Simulation summary

We ran r²SCAN+U shifted to the HSE06 gap on olivine MnFeSiO4 and found that its static refractive index n(0) is 1.81, its high-frequency dielectric constant ε∞ is 3.27, its refractive index at a wavelength of 589 nm is 1.84, its static electronic birefringence is 0.026, its birefringence at 589 nm is 0.028 and its Abbe number is 39. As measured, it has a refractive index of 1.84 (olivine, at 589 nm, middle principal value).
When Fe3 Zn5 (Cmmm) is calculated with DFT-r2SCAN, the reflectance (λ = 450 nm) is 48 %, the reflectance (λ = 550 nm) is 49 %, the reflectance (λ = 633 nm) is 54 % and the reflectance (λ = 650 nm) is 55 %.
We ran DFT-r2SCAN on Sr2Zn3Ga4Ge (P-4m2) and found that its calculated band-gap energy is 0.0 eV.
We ran DFT-r2SCAN on La6 Mg23 Se1 (Fm-3m) and found that its E_f is -0.3 eV atom⁻¹.
We ran DFT-HSE06 on O8 P2 W1 (Pnma) and found that its calculated smallest direct band-gap energy Eg,dir is 3.64 eV, its calculated SOC-corrected band gap is 3.62 eV and its calculated min. direct gap (incl. SOC) is 3.62 eV.
When F7 Fr2 Tc1 (C2/c) is calculated with DFT-HSE06, the calculated band-gap energy is 3.9 eV.
When Cr3 Mo3 Si2 (R32) is calculated with DFT-r2SCAN, the resistivity–mean free path product along the worst axis is 10.6 ×10⁻¹⁶ Ω m² and the degree of spin polarization of the current is 2 %.
We ran r²SCAN+rVV10 on C26H24N2NiO2S4 (P-1) and found that its electron effective mass for density of states calculations is 16 m_e, its conduction band effective density of states Nc at room temperature is 1.6e+21 cm⁻³, its ΔE to next CB is 0.15 eV, its effective hole mass is 6.4 m_e, its effective hole mass for density of states calculations is 5.2 m_e and its Nv at room temperature is 3e+20 cm⁻³.